Calculated properties

ordered GaTe₀.₃₇₅Se₀.₃₇₅S₀.₂₅ (#8), neutral Ga-site vacancy (site 5 of 8), 32-atom simulation cell, with respect to the elemental phases | LDA (remark: doubtful: it includes the strain energy of another functional's geometry) | defect formation energy: 2.04 eV
MgCuInTe₃ (#8), (010) slab, 6.6 Å thick layer | r2SCAN | specific surface energy: 0.37 J/m²
Mg₃BN₃ (#123), (110) slab, 4.4 Å thick layer | TPSS | electron affinity (EA): 2.97 eV
Cs4RbCuSb2 (R-3m), (10-10) surface, 9.1 Å film | HSE06 | electron affinity (EA): 1.36 eV
WMn₄Ru (#216), Hf substitutional on W, 1 of 4 replaced | PBEsol+DMFT | max. long-lived d moment (PM state): 0.465 μB | instantaneous d-shell moment (maximum over sites): 2.064 μB
BaAg₂SiSe₂Te₂ (#5), (100) slab, 14.7 Å thick layer | LDA (remark: doubtful: the cells may differ in a second way, such as a distortion that only some of them made, so their differences needn't come from the stated change) | electron affinity (EA): 4.18 eV
CsRu₂As₂ (#139) | HSEsol | N(E) within ~0.4 eV of E_F: 0.558 states/eV per atom
LaRuAsO (#129), (100) slab, 8.2 Å thick layer | r2SCAN | E_vac − E_F: 3.62 eV
hR24-WB₃, (101̄0) slab, 7.5 Å thick layer | WC | E_vac − E_F: 5.52 eV
TiCu₂ (#191), (101̄0) slab, 3.6 Å thick layer | HSE06 | E_vac − E_F: 4.72 eV
La₅NS₄ (#166) | SevenNet-0 (machine-learned potential) (remark: without LO-TO splitting) | maximum zone-center phonon frequency (no LO-TO splitting): 284 cm-1
Sc₂Zr₃Zn₂ (#160) | PBEsol | C44: 34.16 GPa | Poisson's ratio (Hill): 0.298 | longitudinal wave velocity of the polycrystalline aggregate: 4.947 km s⁻¹ | transverse sound velocity v_t of the polycrystalline aggregate: 2.655 km s⁻¹ | Debye temperature (elastic): 325.1 K